First-principles data

Compound, System, Functional, Remark, ⁶⁷Zn quadrupolar coupling constant C_Q [MHz]
InGaZnO4 in the amorphous phase, "Zn atom (bonded to 4 O; 2.56 Å from the defect) at interstitial H (charge -1; as H on metal; nearest metals Zn at 1.7 Å, In at 1.9 Å, Zn at 2.6 Å, Zn at 3.4 Å and Ga at 3.4 Å)", HSE06 on r2SCAN geometries, such values missed their lab check; a learned potential made the glass; usually not the lowest form at this charge, -20.3